gaseous HfF2(NMe2)2 (name: bis(dimethylamido)difluorohafnium) was studied in B2GP-PLYP-D3(BJ)//ωB97X-D3(BJ) (remark: not checked against measurements; the ion is at best metastable), where its vertical detachment energy of the anion equals 1.15 eV.